Calculated properties

## additional potassium atom in the amorphous Y2Si2O7 matrix, charge state q = +1, arithmetic mean over cells
RPA on r2SCAN's orbitals results
remark: not checked against measurements; a learned potential made the glass; a lower path may be missing; from 1 of 2 cells
ΔEm relative to r2SCAN for migration 10 Å from the lowest site: -0.01 eV